Crystal, Symmetry, System, Functional, Remark, Result
Fe2Co3Ni, Cm, (100) in-plane biaxial strain of +2.25%, SevenNet-0 (machine-learned potential), -, "energy relative to the unstrained cell 5.245 meV/atom; mean in-plane stress, positive in tension 3.438 GPa"
Ti2NbVN4, R3m, (10-10) in-plane biaxial strain of -1.5%, GFN1-xTB (tight binding), -, "energy relative to the unstrained cell 3.444 meV/atom; mean in-plane stress, positive in tension -5.532 GPa"
Mn2FePd3, Cmmm, +5.4% shear deformation between [100] and [001], SevenNet-0 (machine-learned potential), doubtful: it relaxed to a cell whose proportions differ from the given one's by over 8%, energy relative to the unstrained cell 12.71 meV/atom; shear stress 5.846 GPa
cadmium chloride (CdCl2), -, "freestanding sheet, biaxial in-plane strain ε = +2%", MACE-MPA-0 (machine-learned potential), -, "energy relative to the unstrained cell 3.733 meV/atom; mean in-plane stress, positive in tension 0.641 N/m"
PtNi3SiGe3, Pm, -0.8% strain applied along the [001] axis, SevenNet-0 (machine-learned potential), -, "energy relative to the unstrained cell 0.184 meV/atom; uniaxial stress, positive in tension -0.531 GPa"
SrCaCd4Bi4, P2/m, (001) in-plane biaxial strain of +3%, PET-MAD-S 1.6 (machine-learned potential), -, "energy relative to the unstrained cell 11.45 meV/atom; mean in-plane stress, positive in tension 1.838 GPa"
Ca2HfMnBi4, P-4m2, (001) in-plane biaxial strain of +0.75%, SevenNet-0 (machine-learned potential), -, "energy relative to the unstrained cell 0.618 meV/atom; mean in-plane stress, positive in tension 0.452 GPa"
rhombohedral aluminum fluoride, -, (0001) in-plane biaxial strain of +2%, DFT (PBE), -, "energy relative to the unstrained cell 1.791 meV/atom; mean in-plane stress, positive in tension 1.238 GPa"
YSc2AlN4, C2, (100) in-plane biaxial strain of +1.5%, DFT (PBEsol), -, "energy relative to the unstrained cell 6.984 meV/atom; mean in-plane stress, positive in tension 6.595 GPa"
MgCdSn2O6, R3, (0001) in-plane biaxial strain of -1%, SevenNet-0+D3(BJ) (machine-learned potential), -, "energy relative to the unstrained cell 2.258 meV/atom; mean in-plane stress, positive in tension -2.949 GPa"
In2GaSb3, Imm2, -3% strain applied along the [010] axis, PET-MAD-S 1.6 (machine-learned potential), -, "energy relative to the unstrained cell 6.143 meV/atom; uniaxial stress, positive in tension -1.964 GPa"
ScInAlN3, P3m1, -4.5% strain applied along the [1-100] axis, DFT (LDA), -, "energy relative to the unstrained cell 26.47 meV/atom; uniaxial stress, positive in tension -18.22 GPa"
Fe2CoNi, Pmma, (010) in-plane biaxial strain of +1%, MEAM (force field), -, "energy relative to the unstrained cell 1.858 meV/atom; mean in-plane stress, positive in tension 2.497 GPa"
MgZnTe2, P3m1, +1% biaxial strain in the (0001) plane, DFT (LDA), -, "energy relative to the unstrained cell 1.502 meV/atom; mean in-plane stress, positive in tension 0.757 GPa"
Sc2In3GaN6, Cm, +2.4% biaxial (001) strain at constant perpendicular cell length, DFT (PBEsol), doubtful, energy relative to the unstrained cell 17.19 meV/atom
Zr2N2O, P21/m, -3% biaxial strain in the (001) plane, DFT (PBE), -, "energy relative to the unstrained cell 29.42 meV/atom; mean in-plane stress, positive in tension -12.20 GPa"